Computed values

When the band of the Si-N stretch of NH2 bonded to Si (one mode per cell) at the reacting site after the step N-H* + Hf(NEtMe)4 → N-Hf(NEtMe)3* + HNEtMe on α-cristobalite SiO2(101) with a surface NH2 density of 4.9 nm⁻² (cell area 1.6 nm²) is calculated with r2SCAN+rVV10 (remark: one of several forms of this termination; the product may have lower forms), the mean length of the stretching bonds is 1.684 Å, the Cartesian force constant between the bond's two atoms (along the bond) is 25.1 eV/Å² and the share of the named motion in the band is 75 %.